Ti2NbMoN4 [P3m1], +1% uniaxial strain along [1-100], other dimensions held
functional: DFT-PBE
mean distance to the nearest neighbour: 2.157 Å
shortest distance from Mo to its first shell of neighbours: 2.154 Å
longest distance from Mo to its first shell of neighbours: 2.173 Å

Mg3Cd2O5 [I4/mmm], +2.4% biaxial strain in the (100) plane, other dimensions held
functional: DFT-PBEsol
mean distance to the nearest neighbour: 2.192 Å
shortest distance from Mg to its first shell of neighbours: 2.078 Å
longest distance from Mg to its first shell of neighbours: 2.333 Å

InGaS2, freestanding sheet, +3% biaxial strain in its plane
functional: DFT-PBEsol
mean distance to the nearest neighbour: 2.456 Å
height between the outermost atoms: 4.806 Å
shortest distance from S to its first shell of neighbours: 2.407 Å
longest distance from S to its first shell of neighbours: 2.505 Å

HgZnS2 [P63mc], +4.5% shear strain between [1-100] and [0001]
functional: DFT-r2SCAN
mean distance to the nearest neighbour: 2.387 Å
shortest distance from Hg to its first shell of neighbours: 2.526 Å
longest distance from Hg to its first shell of neighbours: 2.536 Å